crystal & symmetry & system & method & remark & result \\
\hline
Cr3Te2Se & P-6m2 & on the lattice of V3Te2Se & PBEsol & - & mean distance to the nearest neighbour 2.628 Å; mean distance from the Cr site to its first shell of neighbours 2.657 Å \\
ordered Mg$_{0.5}$Zn$_{0.5}$O & P3m1, No. 156 & +4.5% [1-100]/[11-20] shear strain & PBE & - & mean distance to the nearest neighbour 1.994 Å; shortest distance from Zn to its first shell of neighbours 2.005 Å; longest distance from Zn to its first shell of neighbours 2.008 Å \\
WVN2 & Pmm2 & on the lattice of NbVN2 & r2SCAN & - & mean distance to the nearest neighbour 2.141 Å; mean distance from the W site to its 6 nearest neighbours 2.163 Å \\
Hf2Zr2TiN5 & I4mm & +2.4% shear strain between [001] and [110] & LDA & - & mean distance to the nearest neighbour 2.176 Å; shortest distance from Zr to its first shell of neighbours 2.163 Å; longest distance from Zr to its first shell of neighbours 2.307 Å \\
GaGeHSr & P3m1, No. 156 & - & PBE & doubtful & mean distance to the nearest neighbour 2.160 Å; shortest distance from H to its first shell of neighbours 1.804 Å; longest distance from H to its first shell of neighbours 1.804 Å \\
Zn2GaAl3O8 & Cm & +3% uniaxial strain along [010], other dimensions held & PBEsol & - & mean distance to the nearest neighbour 1.918 Å; shortest distance from Zn to its first shell of neighbours 1.963 Å; longest distance from Zn to its first shell of neighbours 1.971 Å \\
ZnHfF6 & Fm-3m & -3.6% biaxial strain in the (110) plane, other dimensions held & PBE & - & mean distance to the nearest neighbour 1.973 Å; shortest distance from Zn to its first shell of neighbours 1.943 Å; longest distance from Zn to its first shell of neighbours 2.002 Å \\
ordered PdGe$_{0.25}$Si$_{0.75}$ & R3, No. 146 & fixed Co$_4$GeSi$_3$ cell & PBEsol & - & mean distance to the nearest neighbour 2.350 Å; mean distance from the Pd site to its 13 nearest neighbours 2.543 Å \\
N$_8$Si$_3$Zr$_3$ & Pm, No. 6 & fixed Ge$_3$Si$_3$N$_8$ cell & PBEsol & - & mean distance to the nearest neighbour 1.776 Å; mean distance from the Zr site to its 4 nearest neighbours 2.001 Å \\
Sr2TiVO6 & P4/mmm & +2.25% shear strain between [100] and [001] & r2SCAN & - & mean distance to the nearest neighbour 2.089 Å; shortest distance from Sr to its first shell of neighbours 2.708 Å; longest distance from Sr to its first shell of neighbours 2.783 Å \\
AsNbSe$_4$ & - & 2D slab & PBEsol & - & mean distance to the nearest neighbour 2.527 Å; height between the outermost atoms 3.416 Å; lattice constant a 3.454 Å; lattice constant b 6.324 Å; mean distance from the Se site to its first shell of neighbours 2.585 Å \\
titanium digermanide (TiGe$_2$) & Immm, No. 71 & fixed TiSi$_2$ cell & PBE & - & mean distance to the nearest neighbour 2.650 Å; mean distance from the Ge site to its 12 nearest neighbours 2.737 Å \\